[r2SCAN+rVV10] ordered Mg0.75Cd0.25Te [P-43m], N_Te, ordered alloy: d_min(N–Mg), q = 0 = 2.00 Å, N displacement from the ideal lattice site, charge state 0 = 0.10 Å